First-principles data

Compound, Symmetry, Case, Method, Calculated band gap [eV], experiment
hawleyite (CdS), -, uniaxial strain ε = +0.75% along [111], RPBE, 1.1, "unstrained CdS (zincblende, F-43m): band gap 2.4 eV (300 K, direct)"
In4C3N, Pm-3m, -, r²SCAN+rVV10, 0.0, -
tetragonal Ga₈CoY₂, #123, "+2.4% (110) biaxial strain, out-of-plane dimension fixed", DFT-PBE, 0.0, -
LaCu2In, Fm-3m, -4.5% uniaxial strain along [111], DFT-r2SCAN, 0.0, -
monoclinic Mo₃W, #10, "+3% (001) biaxial strain, out-of-plane dimension fixed", PW91, 0.0, -
orthorhombic ZrHf₃N₂, #38, at 20 gigapascals, TPSS, 0.0, -
trigonal CdGeSb₂Se₅, #156, under biaxial strain of -0.5% in the (0001) plane, rev-vdW-DF2, 0.2, -
AlVO4, I-4m2, -, DFT-PBE, 0.6, -
trigonal HfSSe, #156, -, GW (G0W0@PBE), 1.3, -
tetragonal VTaN₂, #123, -, SCAN, 0.0, -
rhombohedral PbCs₄CTe, #160, -, PBEsol+D3(BJ), 1.0, -
hexagonal Co₄ScSi, #187, "+2.4% (0001) biaxial strain, out-of-plane dimension fixed", DFT-PBE, 0.0, -